Calculations on an O atom (bonded to 3 In and 1 Zn; 2.79 Å from the defect) at an O vacancy holding two H (charge 0; as two H on metals; the missing O was bonded to 4 In and 1 Zn; nearest metals Zn at 1.7 Å, In at 2.4 Å, In at 2.6 Å, In at 2.7 Å and In at 2.7 Å) in In-Zn-O in the amorphous phase (In:Zn at. ratio 5:1) with r2SCAN (remark: not checked against measurements; a learned potential made the glass; with the core hole its sign may differ) yield an initial-state oxygen 1s core-electron binding energy minus its mean value in the film without defects of -0.01 eV and an O 1s BE shift (initial state only, same atom, defective minus pristine) of 0.13 eV.
Calculations on polar orthorhombic ZrO2 (space group 29) with a cation-site Ce fraction of 6.25% (clamped to the polar phase's (001) plane at -2% biaxial strain, in its own lowest orientation, one quasi-random Zr30Ce2O64 cell) with r²SCAN+rVV10 (remark: not checked against measurements) yield an energy above the polar Pca2_1 film of -23.8 meV per formula unit.
With scalar-relativistic r²SCAN, we obtain for a two-atom system of uncharged Fe and In in free space (lowest electronic state found, positive if the In end is positive) a dipole moment function μ(R) at R = 0.3 Å of 1.76 D, a dipole moment function μ(R) at R = 0.35 Å of 2.15 D, a dipole moment function μ(R) at R = 0.4 Å of 1.82 D, a dipole moment function μ(R) at R = 0.45 Å of 0.97 D, a dipole moment function μ(R) at R = 0.5 Å of 0.09 D and a dipole moment function μ(R) at R = 0.6 Å of 1.16 D.
Calculations on WSi2 (I4/mmm) (C11b structure, in compression along [100], other stresses relaxed) with r2SCAN yield a small-strain Young's modulus of 419 GPa.
Calculations on a Ca substitutional on Ge in zinc-blende Ge0.5Si0.5 (F-43m, No. 216) with HSE06 (remark: not converged with the cell's size; a charge may not be stable; unreliable, as a larger cell changes the relaxation energy greatly) yield a mean phonon energy of the q → q + 1 hole-capture transition with q = -2 of 24 meV.
Calculations on wurtzite-type Al0.67Sc0.33N with boron substituted on 12.5% of the cation sites (stress-free, one quasi-random Al26Sc16B6N48 cell, lowest unconstrained path found for polarization reversal in 48 formula units) with PBEsol (remark: not checked against measurements) yield a barrier height for polarization switching of 56.3 meV per formula unit.
With RPBE + transition-state theory with r²SCAN vibrations, we obtain for the Si adatom on the Pt-terminated (101) surface of I4/mmm Pt2Si (ideal cut, lowest-energy termination) (remark: the same calculation in r2SCAN missed its lab check on pure metals' adatoms; this ideal face wouldn't be stable in equilibrium) a base-10 logarithm of the defect diffusion coefficient (cm²/s) parallel to [010] at 300 °C of -5.8, a log10 of the surface-layer thickness–diffusivity product for mass transport (δD, cm^3 s^-1), 100 °C, along [010], at exact stoichiometry of -27.9, a log10 of the surface-layer thickness–diffusivity product for mass transport (δD, cm^3 s^-1), 300 °C, along [010], at exact stoichiometry of -21.7 and a log10 of the surface-layer thickness–diffusivity product for mass transport (δD, cm^3 s^-1), 400 °C, along [010], at exact stoichiometry of -20.0.
With ωB97M-V/C-PCM//B3LYP-D4 with no outer waters, we obtain for the aqueous equilibrium [ScF(H2O)5]²⁺ + F⁻ ⇌ [ScF2(H2O)4]⁺ + H2O (remark: the same calculation in ωB97M-V/SMD missed its lab check) a log10 K_assoc at T = 25 °C of 25.0.
With r²SCAN+rVV10, we obtain for the nonpolar orthorhombic Pbcn polymorph of HfO2 at cation fractions of 3.12% Lu and 3.12% Nb (stress-free, one quasi-random Hf30LuNbO64 cell) an average QTAIM atomic charge of Lu of 2.23 e, an average QTAIM atomic charge of Hf of 2.74 e, an average QTAIM atomic charge of Nb of 2.91 e and an average QTAIM atomic charge of O of -1.36 e.
With LDA, we obtain for ZrO2 + 6.25 at.% Lu + 6.25 at.% Ta (cation basis), orthorhombic Pbca, antipolar (stress-free, one quasi-random Zr28Lu2Ta2O64 cell) (remark: not checked against measurements) a minimum pseudocubic lattice parameter of 4.985 Å, a pseudocubic lattice parameter b_pc, with a_pc ≤ b_pc ≤ c_pc of 5.031 Å and a longest pseudocubic lattice constant of 5.208 Å.
With PBE0-D3(BJ)/SMD//B3LYP-D4 with no outer waters, we obtain for the aqueous equilibrium [VO(OH)3] + C6H6O2 ⇌ [VO(C6H5O2)(OH)2] + H2O (ligand, in any protonation state: catecholate) (remark: not checked against measurements, and ωB97M-V/SMD's mean absolute error on binding constants is 8.1 log units) a logarithm of the equilibrium constant (log_10 K) at 25 °C of -1.4.
With ωB97X-D3(BJ), we obtain for the product complex of the gas-phase ligand exchange TaBr5 + AlCl3 → TaBr4Cl + AlBrCl2 (singlet) an entropy relative to the separated reactants at 298 K and 1 bar of -165.4 J/(mol K), an additional inter-reactant Ta–Cl bond distance of 2.58 Å, a Mayer bond order for the additional inter-reactant Ta-Cl bond of 0.53, an additional inter-reactant Br–Al bond distance of 2.38 Å, a Mayer bond order for the additional inter-reactant Br-Al bond of 0.74 and an overall charge on the first reactant's atoms by Hirshfeld (stockholder) partitioning of 0.06 e.
With RPBE, we obtain for the Al vacancy on the Al-terminated (100) surface of CsCl-type RhAl (ideal cut, lowest-energy termination) (remark: the same calculation in r2SCAN missed its lab check on pure metals' adatoms; uses lower magnetic states in which it wasn't relaxed; this ideal face wouldn't be stable in equilibrium) a saddle-point energy for migration relative to the initial site of 0.60 eV.
With rev-vdW-DF2, we obtain for Al3Ta(110)-Al surface carrying an atomic Cl adlayer (1.4 nm² cell) (remark: lies above a mixture of thinner and denser layers in rev-vdW-DF2) a work function for an areal density of 5.7 adsorbates per nm² of 5.58 eV and a Δq_Bader per adsorbate (mean, negative for electron gain) at 5.7 nm⁻² of -0.83 e.
With r²SCAN+rVV10, we obtain for the reaction SiH2Cl2(g) → SiHCl2* + H* (dissociative adsorption) at facing atoms of two dimer rows (bare Si and bare Si) on adsorbate-free Si(001)-(2×1) (2.36 nm² cell) a ΔE_ZPE of the intrinsic activation barrier (adsorbed state → TS) of -0.01 eV, a ZPE contribution to the saddle-point energy relative to the separated reactants of -0.01 eV and a ZPE(adsorbed state before reaction) − ZPE(separated reactants) of 0.01 eV.
With ωB97M-V/C-PCM//B3LYP-D4, we obtain for the aqueous oxidation of the Si-Si bond of Si(OH)3-SiH3 (a cluster model of silicon) by H2O2 with F⁻ (3 further explicit waters, etchant at 1 mol/L, its parts already together, multistep oxidation) (remark: this method missed its lab check; the change with temperature is unreliable) a base-10 logarithm of the per-bond Eyring rate in s⁻¹ at 80 °C and a pre-associated etchant concentration of 1 mol L⁻¹ of 0.9.